Simulation summary

DFT-r2SCAN gives a Zn atom (bonded to 4 O; 3.95 Å from the defect) at an O vacancy holding one H (charge -1; as H on metal; the missing O was bonded to 2 In and 1 Ga; nearest metals Zn at 1.7 Å, In at 2.0 Å, In at 2.5 Å, Zn at 3.0 Å and Ga at 3.5 Å) in melt-quenched amorphous InGaZnO₄ (quench rate 270 K/ps) (remark: such values missed their lab check; a learned potential made the glass; it may ionize in a larger cell; metals trap two of the electrons, and in HSE06 such forms are almost never as stable as charge +1) a quadrupole coupling C_Q of ⁶⁷Zn of 27.7 MHz and a field-gradient asymmetry η of 0.64.